{"formula": "antipolar o-HfO2 (Pbca) with 3.12% Cd cation substitution compensated by 1.56% vacancies on the O sublattice", "case": "stress-free, one quasi-random Hf31CdO63 cell", "xc": "r2SCAN+rVV10", "mean net Bader charge of Cd [e]": 1.32, "mean net Bader charge of Hf [e]": 2.73, "mean net Bader charge of O [e]": -1.36}